DFT results

Calculations on the (001) surface of Sr2ScO3F (P4/nmm) (ending in F over Sr, from the bulk band edges) with r2SCAN yield an electron affinity of -0.10 eV. Calculations on Nb2PtSe7 (C2/m) with r2SCAN+rVV10 yield a layer thickness between outermost nuclei of 5.92 Å, a layer spacing in the crystal of 6.66 Å and a shortest contact between layers of 3.33 Å. Calculations on a randomly mixed alloy of Y0.125Ca0.875TiO3 (Pnma) with r2SCAN+U yield a formation energy of -3.48 eV per atom. Calculations on the K2NiF4-type Rb2MgF4(100) surface (I4/mmm) (outermost layer Rb2MgF4, subsurface Rb2MgF4) with r2SCAN yield an outer atoms move out from slab middle (Mg) of -0.14 Å, an outer atoms move out from slab middle (F) of -0.02 Å and an outer atoms move out from slab middle (Rb) of -0.01 Å. With HSE06, we obtain for O-vacancy-assisted migration of O-site N in polar orthorhombic HfO2 (q = +1) (remark: this method missed its lab check) a migration barrier (along [0 0 1]) of 1.30 eV. With r2SCAN, we obtain for the Rb2In3(110) surface (I4/mmm) (outermost layer a half layer of Rb, subsurface In, from the bulk band edges) an ionization energy of 2.55 eV. With r2SCAN with HSE06 band edges, we obtain for a missing N atom (v(N)) in BeGeN2 (Pna21) (site 4a at 0.07 0.12 0.37) (remark: further charges may be stable) a zero phonon line (hole capture at charge 0) of 3.14 eV, a relaxation energy (hole capture at charge 0) of 0.69 eV, a mean phonon energy (hole capture at charge 0) of 70 meV, a lower bound on the Huang Rhys factor (hole capture at charge 0) of 9.8, a classical barrier to nonradiative capture (hole capture at charge 0) of 2.18 eV and an emission peak if radiative (hole capture at charge 0) of 2.45 eV. With r2SCAN, we obtain for the (011) surface of K3GeO3(NH2) (P-1) (outermost layer H, subsurface K) an outer atoms move out from slab middle (H) of -0.03 Å. With r2SCAN with HSE06 band edges, we obtain for Mg vacancy in rock-salt MgS (Fm-3m) (in the growth that favours it most) a formation energy with Fermi level at valence band top (charge +3) of 1.03 eV, a formation energy with Fermi level at valence band top (charge +2) of 1.05 eV, a formation energy with Fermi level at valence band top (charge 0) of 2.71 eV, a formation energy with Fermi level at valence band top (charge -1) of 3.09 eV and a formation energy with Fermi level at valence band top (charge -2) of 4.11 eV. With HSE06, we obtain for interstitial H (H(i)) in InGa2N3 (Cmc21) a transition level above valence band (+1/0) of 2.15 eV and a transition level below conduction band (+1/0) of 0.02 eV. Calculations on apatite-type Sr5(PO4)3F with r2SCAN yield a formation energy of -3.26 eV per atom. Calculations on the Y2Ni2In(110) surface (P4/mbm) (outermost layer Ni, subsurface Y2Ni2) with r2SCAN yield a work function of 3.92 eV.